crystal & symmetry & system & method & theoretical band gap E$_{g}$ [eV] & measured \\
\hline
GeSi$_{2}$O$_{6}$ & C2 & +2% [001] uniaxial strain & HSE06@PBE & 6.65 & - \\
AlB$_{5}$N$_{6}$ & P$\bar{6}$m2 & - & HSEsol & 3.98 & - \\
Nb$_{2}$TaAsO$_{10}$ & Pm & -1% [010] uniaxial strain & hybrid DFT (HSE06) & 1.78 & - \\
Ca$_{4}$NSbBr$_{2}$ & I$\bar{4}$m2 & pressure: 3 GPa & DFT-PBEsol & 1.23 & - \\
rutile GeO$_{2}$ & - & -4.5% [001] uniaxial strain & HSE06@PBE & 3.74 & unstrained GeO2 (rutile, P42/mnm): band gap 4.68 eV \\
MoO2 & - & sheet & hybrid DFT (HSE06) & 1.60 & - \\
Ti$_{2}$MgBaO$_{6}$ & Pmm2 & - & revTPSS & 2.68 & - \\
Ti2SiGe3 & C2 & -1% uniaxial strain along [001] & DFT-PBEsol & 0.00 & - \\